ordered Cd0.25Zn0.75Te (space group P-43m), (210) surface, terminated by half a layer of Zn, with Te beneath
functional: r²SCAN+rVV10
γ_surf: 0.65 J/m^2

CaAgAu2Ga2 (space group P-3m1), (0001) surface, terminated by half a layer of Ag, with AuGa beneath
functional: r²SCAN
outward relaxation of surface Ag atoms relative to the slab center: -0.47 angstrom

MgSiAsP (space group Cc), V_{As}
functional: r²SCAN with HSE06 band edges
(0/1−) level relative to the valence band maximum: 1.21 eV
(0/1−) level's depth below the conduction band minimum: 0.66 eV

MnOF2 (space group P2_1/c), (100) surface, F-terminated, with Mn beneath, from the bulk band edges
functional: HSE
valence band maximum below the vacuum level: 6.68 eV